DFT results

We ran DFT-PBEsol on Sr2Cu3O5 (space group Immm) and found that its ΔHf is -1.5 eV per atom. We ran PBEsol+D3 on Ag2TeBr6 (space group R-3) (remark: doubtful: it includes the strain energy of another functional's geometry) and found that its ΔHf is -0.6 eV per atom. We ran PET-OMat-S (machine-learned potential) on HgPd2Ag (space group Fm-3m) and found that its ΔHf is -0.1 eV per atom. We ran SOGGA on Au2Cu3 (space group C2/m) and found that its ΔHf is 0.0 eV per atom. We ran DFT-HSE06 on CsNa2TaSe3S (space group Cm) and found that its ΔHf is -1.2 eV per atom. When NbCoNO (space group P4/nmm) is calculated with RPA@r²SCAN, the ΔHf is -0.7 eV per atom. We ran DFT-PBEsol on LiGeBiTe3 (space group P3m1) and found that its ΔHf is -0.4 eV per atom. We ran r²SCAN+D3(BJ) on In2Ga2Te3O3 (space group Cm) and found that its ΔHf is -1.0 eV per atom. When NbMn2Fe (space group P4/mmm) is calculated with DFT-r2SCAN (remark: doubtful: it relaxed to a cell whose proportions differ from the given one's by over 8%), the ΔHf is 0.1 eV per atom. When Nb3CrAl2C2 (space group P3m1) is calculated with DFT-PBEsol, the ΔHf is -0.5 eV per atom. When In2AlPSb2 (space group F222) is calculated with DFT-PBEsol, the ΔHf is 0.1 eV per atom. When Zn4CdS3Se2 (space group R3m) is calculated with DFT-r2SCAN, the ΔHf is -0.6 eV per atom. We ran SOGGA11 on Mn2Pd3Au3 (space group Pmmm) and found that its ΔHf is -0.3 eV per atom. When ZrPd3Ge4 (space group Pm) is calculated with DFT-PBEsol, the ΔHf is -0.4 eV per atom. When Ag2Al2GeO6 (space group C2/m) is calculated with DFT (LDA) (remark: doubtful: it includes the strain energy of another functional's geometry), the ΔHf is -2.1 eV per atom. We ran PBEsol+D3(BJ) on Hf2NbMo3 (space group R-3m) and found that its ΔHf is -0.1 eV per atom.